Al4 Co1 Fe3 (space group P4/mmm) was studied in r2SCAN meta-GGA, where its largest site-resolved magnetic moment equals 2.19 Bohr magnetons, its μ_0M equals 0.00 T, its abs((N_↑ − N_↓)/(N_↑ + N_↓)) at E_F equals 0.00 % and its energy advantage of parallel spin alignment over the best alternative arrangement equals -47 meV per magnetic atom.